{"compound": "Bi3B4Br5", "space_group": "P1", "system": "(111) face", "method": "r2SCAN+rVV10", "specific surface energy [J m⁻²]": 0.23}
{"compound": "MgZnSnGeN4", "space_group": "Pc", "system": "(110) surface", "method": "DFT-r2SCAN", "remark": "may be polar", "specific surface energy [J m⁻²]": 1.82}
{"compound": "Ga5Al4SbAs6P2", "space_group": "Imm2", "system": "(100) face", "method": "DFT-r2SCAN", "specific surface energy [J m⁻²]": 0.75}
{"compound": "Zr2Ir6B", "space_group": "Fm-3m", "system": "(331) face", "method": "DFT-r2SCAN", "specific surface energy [J m⁻²]": 2.90}
{"compound": "Sc5Zr5N4", "space_group": "P-3m1", "system": "(0001) face", "method": "DFT-r2SCAN", "specific surface energy [J m⁻²]": 1.70}
{"compound": "mixed-valence perovskite CsAuI3", "system": "(111) face", "method": "r2SCAN+rVV10", "specific surface energy [J m⁻²]": 0.27}
{"compound": "Sc4Ir7As6", "space_group": "Im-3m", "system": "(110) face", "method": "DFT-r2SCAN", "specific surface energy [J m⁻²]": 1.31}
{"compound": "Mn4ZnC2", "space_group": "Pnma", "system": "(001) face", "method": "DFT-r2SCAN", "specific surface energy [J m⁻²]": 1.49}